Calculated properties

WSi2N4 (monolayer, free-standing), defect: V_Si; r2SCAN+rVV10 + spin-orbit coupling (remark: a shallow level, mostly set by the cell's size; depends on the cell's size; such values missed their lab check); (0/-1) charge transition level above the VBM 0.18 eV; (0/-1) charge transition level below the CBM 2.05 eV; position of the 0/-1 defect transition level relative to E_vac -5.04 eV